Computed values

- tetragonal NiNb (P4/nmm): GGA-PBEsol density of states within about 0.4 eV of the Fermi level 0.722 states/eV per atom
- tetragonal Ni8Hf (1 1 0) (I4/mmm), film thickness 10.7 Å: GGA-PBEsol calculated band gap 0.00 eV